BEEF-vdW on rev-vdW-DF2 geometries predicts that an ordered monolayer of the amine C10H6F17N (R-NH2 → RNH2*, R = 1H,1H,2H,2H-perfluorodecyl) on adsorbate-free TiN(100) (3.74 molecules/nm², 2 per cell) (remark: this kind of calculation missed its lab check; such changes were mostly too negative) has a change in work function on coating of -0.09 eV.
optB88-vdW on rev-vdW-DF2 geometries predicts that an ordered monolayer of the phosphonic acid C6H7O3P (R-PO(OH)2 → RPO3* + H2, R = phenyl) on bare Ag(111) (4.63 molecules per nm², 2 per cell) (remark: this kind of calculation missed its lab check; such changes were mostly too negative; noisy by about 0.05 eV) has a change in work function on coating of 0.26 eV.
r2SCAN+rVV10 on rev-vdW-DF2 geometries gives an ordered monolayer of the carboxylic acid C7H5F9O2 (R-COOH → RCOO* + ½ H2, R = 1H,1H,2H,2H-perfluorohexyl) on bare Ir(111) surface (2.62 molecules/nm², 1 per cell) (remark: this kind of calculation missed its lab check; such changes were mostly too negative) a change in work function on coating of -1.20 eV.
rev-vdW-DF2 gives an ordered monolayer of the carboxylic acid C13H10O2 (R-COOH → RCOO* + ½ H2, R = biphenyl-4-yl) on bare Ni(111) (3.85 molecules per nm², 2 per cell) (remark: this kind of calculation missed its lab check; such changes were mostly too negative) a change in work function on coating of -1.52 eV.